Calculated properties

At the PBEsol on r2SCAN+rVV10 geometries level, an anatase TiO2 supercell of 8 formula units with 1 Sr substituting for Ti and 2 F for O (minimum-energy configuration among those examined, no residual stress, sp. gr. P-42m, anatase parent-cell axes (a ≤ b)) (remark: not checked against measurements) shows a mean Born effective charge Z*aa of Ti of 6.16 e, an average Born effective charge of Ti along the b axis of 6.16 e, a mean titanium Born dynamical charge along c of 5.52 e, a mean Born effective charge Z*aa of Sr of 2.41 e, an average Born effective charge of Sr along the b axis of 2.41 e and a mean strontium Born dynamical charge along c of 2.93 e.

At the PBEsol level, randomly placed Rh vacancies in RhSi (rhodium silicide) [#62] (12.0 defects per 100 lattice sites, i.e. 24% of the Rh sublattice) shows a root-mean-square displacement of atoms from their ideal lattice positions of 0.21 Å and a largest principal strain against the perfect crystal at equal volume (in any cell, uncertain by up to 2 points) of 2.6 %.

At the r2SCAN level, an O atom (bonded to 3 Ga at 1.83 to 1.91 Å) in amorphous Ga-Zn mixed oxide with a molar Ga-to-Zn ratio of 2:1 (melt-quench model no. 1, without defects) (remark: such values missed their lab check; a learned potential made the glass) shows a C_Q (e²qQ/h) of ¹⁷O of 5.05 MHz and an asymmetry parameter η of the electric field gradient tensor of 0.26.

According to ωB97M-V//ωB97X-D3(BJ), the entrance-channel complex for MoO2Br2(g) + HOSiH2OSiH2OH(g) → MoO(OSiH2OSiH2OH)(OH)Br2(g) (singlet; second reactant: a molecular model of a pair of neighbouring silanols; surface modeled: silica) (remark: not checked against measurements) has a relative enthalpy at 298 K (vs. separated reactants) of -47.1 kJ mol⁻¹.

According to r2SCAN + harmonic transition-state theory, a carbon dangling bond with three silicon back bonds near the interface between SiO2 and the polar surfaces of 4H-SiC (0.8 Å into the 4H-SiC from interface 2, the C face, (000-1), of 4H-SiC against SiO2, total charge 0, reaction: C• + NH3 → C-NH2 + H) (remark: one path at one site in one model; only H's modes are counted; no tunnelling; not checked against measurements) has a ratio of forward rate constants for H and D, kf(H)/kf(D), at 125 °C of 8.8, a ratio of forward rate constants for H and D, kf(H)/kf(D), at 400 °C of 3.4, a KIE (kH/kD) of the reverse reaction at 125 °C of 1.2 and a KIE (kH/kD) of the reverse reaction at 400 °C of 1.3.

At the PBEsol level, L21 GaPd2Sc (at the r2SCAN equilibrium geometry) (remark: the lattice has imaginary phonons at 295 K in one or more functionals) shows a specific Sharvin conductance, (001) plane of 0.712 ×10¹⁵ S/m², a specific Sharvin conductance, (110) plane of 0.789 ×10¹⁵ S/m² and a specific Sharvin conductance, (111) plane of 0.843 ×10¹⁵ S/m².

At the r2SCAN level, an In atom (bonded to 5 O; 3.94 Å from the defect) at interstitial H (charge +1; as a hydroxyl; nearest metals Zn at 2.4 Å, Ga at 2.5 Å, Ga at 2.6 Å, In at 2.8 Å and In at 3.0 Å) in amorphous InGaZnO4 with a low mass density of 4.75 g cm⁻³ (remark: not checked against measurements; a learned potential made the glass; includes a lasting rearrangement of the glass; without the cell's charged background, about 0.2 eV higher per unit of positive charge; with the core hole its sign may differ) shows an initial-state In 1s core-level binding energy shift relative to the In average in the defect-free film of 0.28 eV and a defect-induced initial-state shift in the In 1s binding energy of the same atom of 0.14 eV.

According to CCSD(T)//ωB97X-D3(BJ), the gas-phase dissociation C2N2 → CN + CN (parent molecule: cyanogen) (remark: not checked against measurements) has a BDE(0 K) of 5.84 eV.

According to B3LYP-D4/C-PCM, the second intermediate in the aqueous cleavage of the Si-O bond of SiH2(OH)-OSiH3 (a cluster model of hydrogen silsesquioxane) by HF (3 further explicit waters, etchant at 1 mol/L, associative path; at this point: adduct) has an internuclear distance of the scissile Si–O bond to the leaving group of 2.061 Å, a new Si–F bond length of 1.690 Å and a bond angle between the newly attached and departing groups of 179 °.

According to r2SCAN+rVV10//rev-vdW-DF2, the surface reaction HN(CH3)2(a) → N(CH3)2(a) + H(a) on the Si termination of HfSi(210) (unit cell axes b < c < a) (remark: the same calculation in rev-vdW-DF2 missed its lab check) has a transition-state energy relative to the adsorbed reactant of 1.19 eV and an Ea,app (from the gas-phase reactant) of -0.46 eV.

According to DD-r2SCAN, substitutional Cr on the Ga site (Cr_Ga) in hexagonal gallium nitride (total spin moment of 3 μB in the 0 charge state and 4 μB in the -1 charge state) (remark: such values missed their lab check) has a vertical absorption energy for exciting an electron from the defect at charge -1 to the conduction band of 1.19 eV and a vertical transition energy for radiative hole capture, initial charge state -1 of 2.50 eV.

According to transition-state theory on rev-vdW-DF2//r2SCAN+rVV10, the reaction O-H* + Hf(NMe2)4 → O-Hf(NMe2)3* + HNMe2 (Hf(NMe2)4 = tetrakis(dimethylamido)hafnium) at a full inhibitor layer of butanethiol (bound by BuSH + OH* → C4H9S* + H2O; 3.0 per nm²) on hydroxylated m-ZrO2(-111), bridging OH coverage 4.5 nm⁻² (1.33 nm² supercell, gas pressure 10 Pa) (remark: not checked against measurements; with estimated vibrations) has a log10(net TOF / s⁻¹) at 150 °C, without competing reactions of -16.7, a log10(net TOF / s⁻¹) at 250 °C, without competing reactions of -15.1 and a log10(net TOF / s⁻¹) at 350 °C, without competing reactions of -14.0.

According to optB88-vdW//r2SCAN+rVV10, the reaction C3H9Si* + H2O → C3H10Si + OH* at a full inhibitor layer of chlorotrimethylsilane (bound by SiMe3Cl → SiC3H9* + Cl*; 2.0 per nm²) on clean W(110) surface (1.48 nm² supercell) (remark: r2SCAN+rVV10 missed its lab check on layers' densities and losses) has a reaction energy between isolated reactants and isolated products of -0.09 eV.

According to ωB97M-V//ωB97X-D3(BJ), the gas-phase reaction MoClI⁻ → MoI⁻ + Cl (remark: not checked against measurements) has a 0 K dissociation energy of 5.09 eV.

At the harmonic transition-state theory on RPBE//rev-vdW-DF2 level, the dissociation step AlH2(N(CH3)3)(ad) → AlH2(ad) + N(CH3)3(ad) on the Cu(111) slab shows a log10 of the forward rate constant in s⁻¹ at 200 °C of 6.6, a log10 of the forward rate constant in s⁻¹ at 300 °C of 7.8, a log10 of the forward rate constant in s⁻¹ at 400 °C of 8.7 and a lg(k_rev/s⁻¹) at 300 °C, site-normalised, unit coverages of 13.0.

At the LC-ωPBE-D3(BJ)/SMD//B3LYP-D4 with no outer waters and a literature proton hydration energy level, the aqueous half-reaction [Ce(OH)3(H2O)4]⁺ + e⁻ ⇌ [Ce(OH)3(H2O)3] + H2O (remark: the same calculation in ωB97M-V/SMD missed its lab check; the method's mean absolute error on like measurements is 0.44 V) shows a standard reduction potential E° versus the standard hydrogen electrode of 0.86 V.